Calculated properties

We ran HSE06 with spin–orbit coupling on electrons in ZrZn (Pm-3m) and found that its S at carrier concentration 1e+18 cm⁻³ and T = 600 K is 34 μV/K, its S at carrier concentration 1e+19 cm⁻³ and T = 600 K is 33 μV/K, its S at carrier concentration 1e+20 cm⁻³ and T = 600 K is 25 μV/K and its S at carrier concentration 1e+21 cm⁻³ and T = 600 K is -57 μV/K.